Simulation summary

Calculations on C on O's site near the interface of amorphous Al2O3 on amorphous InGaZn4O7 (1.9 Å into the amorphous InGaZn4O7 from interface 1) with TASK (remark: one site in one model; a metastable level in HSE06; includes a wider rearrangement of the stack; the same calculation in HSE06 missed its lab check) yield an ε(+4/+3) − E_VBM, a-InGaZn4O7 of 1.19 eV and an ε(+3/+2) − E_VBM, a-InGaZn4O7 of 1.25 eV.
With HSE06 hybrid DFT, we obtain for interstitial O near the interface of amorphous HfO2 on amorphous InGaZn4O7 (2.4 Å into the amorphous HfO2 from interface 1, bonded to 3 Hf + 1 O at charge +2, bonded to 4 Hf at charge -2) (remark: one site in one model; includes a wider rearrangement of the stack; the defect moves or rebonds away from this site; not converged with the cell's size; this method missed its lab check) an ε(0/-2) − E_VBM, a-InGaZn4O7 of 2.13 eV, a thermodynamic transition level (0/-2), energy below the conduction band minimum of amorphous InGaZn4O7 of 0.34 eV, an ε(0/-2) − E_VBM, a-HfO2 of 1.95 eV and a thermodynamic transition level (0/-2), energy below the conduction band minimum of amorphous HfO2 of 3.60 eV.